compound & space group & system & functional & remark & specific surface energy [J m⁻²] \\
\hline
Hf8Sn & I4/mmm & (100) surface, 18.9 Å film & r2SCAN & doubtful: it includes the strain energy of another functional's geometry & 2.17 \\
TiPtO$_4$ & I4$_1$md, no. 109 & (110) slab, d$_{slab}$ = 13.8 Å & PBEsol & - & 1.49 \\
Pd$_2$CuAl$_3$ & P$\bar{3}$m1, no. 164 & (11$\bar{2}$0) slab, d$_{slab}$ = 8.5 Å & LDA & doubtful: it includes the strain energy of another functional's geometry & 1.46 \\
IrRhAl$_4$ & C2/m, no. 12 & (010) slab, d$_{slab}$ = 7.1 Å & r2SCAN+SOC & doubtful: it includes the strain energy of another functional's geometry & 2.26 \\
HfRuNiSi$_2$ & I$\bar{4}$m2, no. 119 & (100) slab, d$_{slab}$ = 5.7 Å & TM & doubtful: it includes the strain energy of another functional's geometry & 2.78 \\
Sc$_5$In$_2$Al & I4/mmm, no. 139 & (100) slab, d$_{slab}$ = 8.9 Å & MACE-MPA-0 (machine-learned potential) & - & 1.07 \\
BaZnIn$_3$ & I4mm, no. 107 & (100) slab, d$_{slab}$ = 4.7 Å & r2SCAN & - & 0.67 \\
Mg$_2$Pd & I4/mcm, no. 140 & (100) slab, d$_{slab}$ = 9.5 Å & mBEEF & doubtful: it includes the strain energy of another functional's geometry & 1.31 \\